Calculated properties

[r²SCAN+rVV10] non-crystalline Si–B–O–N (20.4 at.% Si, 16.7 at.% B, 56.5 at.% O and 6.3 at.% N) (remark: a learned potential made the glass): harmonic heat capacity (100 K) = 0.285 J/(g K), harmonic heat capacity (150 K) = 0.437 J/(g K), harmonic heat capacity (200 K) = 0.571 J/(g K), harmonic heat capacity (250 K) = 0.687 J/(g K), harmonic heat capacity (300 K) = 0.787 J/(g K), harmonic heat capacity (400 K) = 0.947 J/(g K)
[r²SCAN+rVV10] amorphous Ge₂₉Si₃₂Se₃₉ (at.%) (remark: a learned potential made the glass): harmonic heat capacity (500 K) = 0.393 J/(g K), harmonic heat capacity (600 K) = 0.398 J/(g K)
[r²SCAN+rVV10] amorphous (Al₂O₃)₀.₅₀₄(HfO₂)₀.₄₉₆ (remark: a learned potential made the glass): harmonic heat capacity (100 K) = 0.147 J/(g K), harmonic heat capacity (150 K) = 0.241 J/(g K), harmonic heat capacity (200 K) = 0.322 J/(g K), harmonic heat capacity (250 K) = 0.388 J/(g K), harmonic heat capacity (300 K) = 0.438 J/(g K), harmonic heat capacity (400 K) = 0.506 J/(g K)
[r²SCAN+rVV10] amorphous (Lu₂O₃)₀.₃₃₁(ZrO₂)₀.₆₂₁(Ta₂O₅)₀.₀₄₈ (remark: a learned potential made the glass): harmonic heat capacity (500 K) = 0.379 J/(g K), harmonic heat capacity (600 K) = 0.390 J/(g K)
[r²SCAN+rVV10] amorphous Al65Hf19La16 oxide (remark: a learned potential made the glass): harmonic heat capacity (500 K) = 0.561 J/(g K), harmonic heat capacity (600 K) = 0.585 J/(g K)
[r2SCAN] amorphous Mo₅₄Ti₁₀W₆B₃₀ (at.%) (remark: a learned potential made the glass): harmonic heat capacity (500 K) = 0.327 J/(g K), harmonic heat capacity (600 K) = 0.334 J/(g K)
[r²SCAN+rVV10] amorphous Ge₅Te₈₀Se₁₅ (at.%) (remark: a learned potential made the glass): harmonic heat capacity (500 K) = 0.210 J/(g K), harmonic heat capacity (600 K) = 0.211 J/(g K)
[r²SCAN+rVV10] amorphous Ta58Zr42 oxide (remark: a learned potential made the glass): harmonic heat capacity (100 K) = 0.142 J/(g K), harmonic heat capacity (150 K) = 0.212 J/(g K), harmonic heat capacity (200 K) = 0.267 J/(g K), harmonic heat capacity (250 K) = 0.309 J/(g K), harmonic heat capacity (300 K) = 0.339 J/(g K), harmonic heat capacity (400 K) = 0.379 J/(g K)
[r²SCAN+rVV10] amorphous Ge48In11S25Se16 (remark: a learned potential made the glass): harmonic heat capacity (100 K) = 0.235 J/(g K), harmonic heat capacity (150 K) = 0.290 J/(g K), harmonic heat capacity (200 K) = 0.319 J/(g K), harmonic heat capacity (250 K) = 0.334 J/(g K), harmonic heat capacity (300 K) = 0.343 J/(g K), harmonic heat capacity (400 K) = 0.353 J/(g K)
[r2SCAN] amorphous Mo₆₀W₄₀ (at.%) (remark: a learned potential made the glass; some cells are partly ordered): harmonic heat capacity (100 K) = 0.127 J/(g K), harmonic heat capacity (150 K) = 0.157 J/(g K), harmonic heat capacity (200 K) = 0.170 J/(g K), harmonic heat capacity (250 K) = 0.177 J/(g K), harmonic heat capacity (300 K) = 0.181 J/(g K), harmonic heat capacity (400 K) = 0.185 J/(g K)
[r²SCAN+rVV10] amorphous (Al₂O₃)₀.₈₄(Nb₂O₅)₀.₁₆ (remark: a learned potential made the glass): harmonic heat capacity (100 K) = 0.202 J/(g K), harmonic heat capacity (150 K) = 0.355 J/(g K), harmonic heat capacity (200 K) = 0.489 J/(g K), harmonic heat capacity (250 K) = 0.599 J/(g K), harmonic heat capacity (300 K) = 0.684 J/(g K), harmonic heat capacity (400 K) = 0.802 J/(g K)
[r²SCAN+rVV10] amorphous (SiO₂)₀.₆₇₅(B₂O₃)₀.₂₄₅(P₂O₅)₀.₀₇₉ (remark: a learned potential made the glass): harmonic heat capacity (100 K) = 0.280 J/(g K), harmonic heat capacity (150 K) = 0.428 J/(g K), harmonic heat capacity (200 K) = 0.559 J/(g K), harmonic heat capacity (250 K) = 0.671 J/(g K), harmonic heat capacity (300 K) = 0.769 J/(g K), harmonic heat capacity (400 K) = 0.923 J/(g K)
[r²SCAN+rVV10] amorphous Al61La25Zr14 oxide (remark: a learned potential made the glass): harmonic heat capacity (100 K) = 0.191 J/(g K), harmonic heat capacity (150 K) = 0.299 J/(g K), harmonic heat capacity (200 K) = 0.388 J/(g K), harmonic heat capacity (250 K) = 0.457 J/(g K), harmonic heat capacity (300 K) = 0.510 J/(g K), harmonic heat capacity (400 K) = 0.581 J/(g K)
[r2SCAN] amorphous Co₈₁Ta₁₉ (at.%) (remark: a learned potential made the glass): harmonic heat capacity (500 K) = 0.296 J/(g K), harmonic heat capacity (600 K) = 0.298 J/(g K)
[r²SCAN+rVV10] amorphous Si₃₄Se₆₆ (at.%) (remark: a learned potential made the glass): harmonic heat capacity (500 K) = 0.386 J/(g K), harmonic heat capacity (600 K) = 0.391 J/(g K)
[r2SCAN] amorphous Co71Ta18P11 (remark: a learned potential made the glass): harmonic heat capacity (100 K) = 0.179 J/(g K), harmonic heat capacity (150 K) = 0.236 J/(g K), harmonic heat capacity (200 K) = 0.267 J/(g K), harmonic heat capacity (250 K) = 0.284 J/(g K), harmonic heat capacity (300 K) = 0.294 J/(g K), harmonic heat capacity (400 K) = 0.305 J/(g K)
[r²SCAN+rVV10] amorphous (ZnO)₀.₆₅₉(Ga₂O₃)₀.₁₃₆(MgO)₀.₂₀₅ (remark: a learned potential made the glass): harmonic heat capacity (500 K) = 0.622 J/(g K), harmonic heat capacity (600 K) = 0.641 J/(g K)
[r²SCAN+rVV10] amorphous (In₂O₃)₀.₄₉₃(SnO₂)₀.₂₉₉(MgO)₀.₂₀₉ (remark: a learned potential made the glass): harmonic heat capacity (100 K) = 0.167 J/(g K), harmonic heat capacity (150 K) = 0.247 J/(g K), harmonic heat capacity (200 K) = 0.310 J/(g K), harmonic heat capacity (250 K) = 0.355 J/(g K), harmonic heat capacity (300 K) = 0.387 J/(g K), harmonic heat capacity (400 K) = 0.427 J/(g K)
[r²SCAN+rVV10] amorphous (SiO₂)₀.₆₂₁(B₂O₃)₀.₂₄₂(GeO₂)₀.₁₃₇ (remark: a learned potential made the glass; the cells have voids): harmonic heat capacity (500 K) = 0.962 J/(g K), harmonic heat capacity (600 K) = 1.03 J/(g K)
[r²SCAN+rVV10] amorphous (Ta₂O₅)₀.₆₁₃(TiO₂)₀.₂₂₆(SiO₂)₀.₁₆₁ (remark: a learned potential made the glass): harmonic heat capacity (500 K) = 0.396 J/(g K), harmonic heat capacity (600 K) = 0.412 J/(g K)
[r²SCAN+rVV10] amorphous (TiO₂)₀.₃₅₁(Ga₂O₃)₀.₁₇(GeO₂)₀.₂₄₆(SiO₂)₀.₂₃₄ (remark: a learned potential made the glass): harmonic heat capacity (100 K) = 0.232 J/(g K), harmonic heat capacity (150 K) = 0.351 J/(g K), harmonic heat capacity (200 K) = 0.446 J/(g K), harmonic heat capacity (250 K) = 0.521 J/(g K), harmonic heat capacity (300 K) = 0.580 J/(g K), harmonic heat capacity (400 K) = 0.661 J/(g K)
[r²SCAN+rVV10] amorphous ZnO–SnO₂ (78 mol% ZnO, 22 mol% SnO₂) (remark: a learned potential made the glass): harmonic heat capacity (500 K) = 0.523 J/(g K), harmonic heat capacity (600 K) = 0.537 J/(g K)
[r²SCAN+rVV10] amorphous Ge₁₈As₂₇Se₅₅ (at.%) (remark: a learned potential made the glass): harmonic heat capacity (500 K) = 0.318 J/(g K), harmonic heat capacity (600 K) = 0.320 J/(g K)
[r²SCAN+rVV10] amorphous Al21Si10Te69 oxide (remark: a learned potential made the glass): harmonic heat capacity (500 K) = 0.500 J/(g K), harmonic heat capacity (600 K) = 0.518 J/(g K)
[r2SCAN] amorphous Fe₇₄Co₇Nb₆B₁₃ (at.%) (remark: a learned potential made the glass): harmonic heat capacity (500 K) = 0.453 J/(g K), harmonic heat capacity (600 K) = 0.460 J/(g K)
[r²SCAN+rVV10] amorphous Si₆₂N₇O₇H₂₄ (at.%, mass density 2.115 g cm⁻³) (remark: a learned potential made the glass; the alloy has partly unmixed): harmonic heat capacity (100 K) = 0.303 J/(g K), harmonic heat capacity (150 K) = 0.475 J/(g K), harmonic heat capacity (200 K) = 0.617 J/(g K), harmonic heat capacity (250 K) = 0.728 J/(g K), harmonic heat capacity (300 K) = 0.813 J/(g K), harmonic heat capacity (400 K) = 0.930 J/(g K)
[r²SCAN+rVV10] amorphous Sn57Ga33Zn10 oxide (remark: a learned potential made the glass): harmonic heat capacity (100 K) = 0.169 J/(g K), harmonic heat capacity (150 K) = 0.255 J/(g K), harmonic heat capacity (200 K) = 0.322 J/(g K), harmonic heat capacity (250 K) = 0.373 J/(g K), harmonic heat capacity (300 K) = 0.410 J/(g K), harmonic heat capacity (400 K) = 0.458 J/(g K)
[r²SCAN+rVV10] amorphous In₁₂Ag₅Ge₁₇Te₆₆ (at.%) (remark: a learned potential made the glass): harmonic heat capacity (100 K) = 0.177 J/(g K), harmonic heat capacity (150 K) = 0.196 J/(g K), harmonic heat capacity (200 K) = 0.204 J/(g K), harmonic heat capacity (250 K) = 0.208 J/(g K), harmonic heat capacity (300 K) = 0.210 J/(g K), harmonic heat capacity (400 K) = 0.213 J/(g K)
[r2SCAN] amorphous Fe₄₂Co₃₁Mo₁₅Ta₁₂ (at.%) (remark: a learned potential made the glass; some cells are partly ordered): harmonic heat capacity (100 K) = 0.188 J/(g K), harmonic heat capacity (150 K) = 0.245 J/(g K), harmonic heat capacity (200 K) = 0.273 J/(g K), harmonic heat capacity (250 K) = 0.288 J/(g K), harmonic heat capacity (300 K) = 0.297 J/(g K), harmonic heat capacity (400 K) = 0.306 J/(g K)
[r²SCAN+rVV10] amorphous Si19In14As7Se60 (remark: a learned potential made the glass): harmonic heat capacity (100 K) = 0.213 J/(g K), harmonic heat capacity (150 K) = 0.258 J/(g K), harmonic heat capacity (200 K) = 0.284 J/(g K), harmonic heat capacity (250 K) = 0.300 J/(g K), harmonic heat capacity (300 K) = 0.309 J/(g K), harmonic heat capacity (400 K) = 0.321 J/(g K)
[r2SCAN] amorphous Co₇₀Ga₅B₂₅ (at.%) (remark: a learned potential made the glass): harmonic heat capacity (100 K) = 0.219 J/(g K), harmonic heat capacity (150 K) = 0.317 J/(g K), harmonic heat capacity (200 K) = 0.378 J/(g K), harmonic heat capacity (250 K) = 0.418 J/(g K), harmonic heat capacity (300 K) = 0.444 J/(g K), harmonic heat capacity (400 K) = 0.475 J/(g K)
[r2SCAN] amorphous Zr65Ni35 (remark: a learned potential made the glass): harmonic heat capacity (500 K) = 0.308 J/(g K), harmonic heat capacity (600 K) = 0.309 J/(g K)